[r2SCAN] tetragonal Hf2Zr3NbN6 in P4mm, #99: unit-cell parameter a = 3.204 angstrom, lattice constant c = 13.63 angstrom